Calculated properties

formula	space group	method	density [g/cm³]	energy above competing phases [meV/atom]	cohesive energy [eV/atom]	states at Fermi level [per eV per atom]
TaCuGeSi	P4/nmm	DFT-r2SCAN	9.90	61	5.36	0.24